Computed values

ordered Rb0.25K0.75HgSbTe2.5Se0.5 (Pm); G0W0 from r2SCAN (with r2SCAN's spin-orbit coupling added); theoretical lowest direct G₀W₀ quasiparticle gap including SOC: 1.63 eV; theoretical G0W0+SOC direct–fundamental gap difference: 0.00 eV